crystal	symmetry	system	method	remark	result
Zn<sub>2</sub>Si<sub>2</sub>S<sub>3</sub>Te<sub>3</sub>	C2/m	sheared by +4.5% between the [001] and [010] axes	PBE	-	density of states within about 0.2 eV of the Fermi level 0.290 states/eV per atom; energy relative to the unstrained cell 2.400 meV/atom; shear stress 0.729 GPa
Ag<sub>2</sub>CuSn	Pmm2	-	PBE+D3(BJ)	-	density of states within about 0.2 eV of the Fermi level 0.276 states/eV per atom
HfTaSi<sub>2</sub>	Pmmm	-	SCAN	-	density of states within about 0.2 eV of the Fermi level 0.456 states/eV per atom; mean Fermi velocity 6.448 10⁵ m/s
Heusler ScCu2In	Fm-3m	-	r²SCAN	-	density of states within about 0.2 eV of the Fermi level 0.350 states/eV per atom; mean Fermi velocity 6.394 10⁵ m/s
ScTaB<sub>2</sub>	Pmn2<sub>1</sub>	-	LDA	-	density of states within about 0.2 eV of the Fermi level 0.518 states/eV per atom
L12 Ni<sub>3</sub>Ge	-	-	r²SCAN	doubtful	density of states within about 0.2 eV of the Fermi level 0.509 states/eV per atom
SnVS<sub>2</sub>Se<sub>2</sub>	-	2D sheet, lattice fixed to that of SnHfS<sub>2</sub>Se<sub>2</sub>	LDA	-	density of states within about 0.2 eV of the Fermi level 0.575 states/eV per atom; spin polarisation near the Fermi level 6.15 %; largest spin moment on one atom 0.266 μB
LuNi2Si2	I4/mmm	-3% biaxial strain in the (001) plane, other dimensions held	PBEsol	-	density of states within about 0.2 eV of the Fermi level 0.638 states/eV per atom; energy relative to the unstrained cell 27.52 meV/atom; mean in-plane stress, positive in tension -10.99 GPa
CaZrSn<sub>2</sub>Si<sub>2</sub>	Imm2	lattice fixed to that of CaZrGe<sub>2</sub>Si<sub>2</sub>	PBE	-	density of states within about 0.2 eV of the Fermi level 0.480 states/eV per atom
PtSn4	Ccce	-	PBE	-	density of states within about 0.2 eV of the Fermi level 0.340 states/eV per atom
Co<sub>3</sub>Ge<sub>2</sub>S<sub>2</sub>	R-3m	ε = +2.4% along [0001], all other strain components zero	PBEsol	-	density of states within about 0.2 eV of the Fermi level 0.689 states/eV per atom; energy relative to the unstrained cell 5.794 meV/atom; uniaxial stress, positive in tension 5.499 GPa
HfWSi<sub>4</sub>	Amm2	-	SCAN	-	density of states within about 0.2 eV of the Fermi level 0.409 states/eV per atom
Co2TiAl4	Cm	-2.25% uniaxial strain along [001]	PBEsol	-	density of states within about 0.2 eV of the Fermi level 0.703 states/eV per atom; energy relative to the unstrained cell 2.644 meV/atom; uniaxial stress, positive in tension -2.240 GPa
FeBi2SnO6	R3	-	PBEsol	-	density of states within about 0.2 eV of the Fermi level 0.361 states/eV per atom; spin polarisation near the Fermi level -100 %; largest spin moment on one atom 3.554 μB
Ba2HfTiSe6	Pmm2	-	PW91	doubtful	density of states within about 0.2 eV of the Fermi level 0.100 states/eV per atom
InGaP2	R-3m	-	LDA	-	density of states within about 0.2 eV of the Fermi level 0.517 states/eV per atom; mean Fermi velocity 7.414 10⁵ m/s
ordered Cu<sub>3</sub>P<sub>0.5</sub>As<sub>0.5</sub>	P4/mmm	-	PBE	-	density of states within about 0.2 eV of the Fermi level 0.307 states/eV per atom
Hf2NbN3	P-3m1	-	r²SCAN	-	density of states within about 0.2 eV of the Fermi level 0.304 states/eV per atom
Fe<sub>4</sub>Co<sub>3</sub>Ni	P4/mmm	ε_[110] = +0.5%, uniaxial	WC	-	density of states within about 0.2 eV of the Fermi level 1.061 states/eV per atom; spin polarisation near the Fermi level -71.75 %; largest spin moment on one atom 2.782 μB
1T-NbSe2	P-3m1	-1% biaxial strain in the (0001) plane	GFN1-xTB (tight binding)	-	density of states within about 0.2 eV of the Fermi level 1.177 states/eV per atom; mean Fermi velocity 2.196 10⁵ m/s
MgIrP2	R3m	at 2 GPa	PBE	-	density of states within about 0.2 eV of the Fermi level 0.484 states/eV per atom; mean Fermi velocity 5.175 10⁵ m/s
PtPdGe<sub>2</sub>	Pmc2<sub>1</sub>	lattice fixed to that of PtNiGe<sub>2</sub>	revTPSS	-	density of states within about 0.2 eV of the Fermi level 0.231 states/eV per atom
SrZn<sub>2</sub>Sb<sub>2</sub>	P-3m1	-	revPBE	-	density of states within about 0.2 eV of the Fermi level 0.034 states/eV per atom
TaZn2	Cmmm	+0.8% uniaxial strain along [001]	PW91	-	density of states within about 0.2 eV of the Fermi level 0.286 states/eV per atom
HfTiIr<sub>2</sub>Si<sub>4</sub>	Pm	at 6 GPa	PBE	-	density of states within about 0.2 eV of the Fermi level 0.536 states/eV per atom
SnGeSi	P3m1	ε_[0001] = +2.4%, uniaxial	revPBE	-	density of states within about 0.2 eV of the Fermi level 0.036 states/eV per atom
Sc<sub>2</sub>PBr	Fmmm	at 3 GPa	WC	-	density of states within about 0.2 eV of the Fermi level 0.624 states/eV per atom
rhodplumsite (Rh<sub>3</sub>Pb<sub>2</sub>S<sub>2</sub>)	-	under biaxial strain of -1% in the (0001) plane	LDA	-	density of states within about 0.2 eV of the Fermi level 0.484 states/eV per atom; energy relative to the unstrained cell 2.274 meV/atom; mean in-plane stress, positive in tension -2.368 GPa
PtGe3Se3Te	P4/mmm	-1% uniaxial strain along [110]	r²SCAN	doubtful	density of states within about 0.2 eV of the Fermi level 0.221 states/eV per atom
Mo<sub>3</sub>Te	Fm-3m	-	r²SCAN	-	density of states within about 0.2 eV of the Fermi level 1.234 states/eV per atom
Rh<sub>3</sub>AgB<sub>4</sub>	Pmm2	ε_[001] = +1%, uniaxial	PBE	-	density of states within about 0.2 eV of the Fermi level 0.621 states/eV per atom
RuNiCu<sub>2</sub>	P4/mmm	-	revPBE	-	density of states within about 0.2 eV of the Fermi level 1.368 states/eV per atom; mean Fermi velocity 2.135 10⁵ m/s; spin polarisation near the Fermi level -46.56 %; largest spin moment on one atom 0.696 μB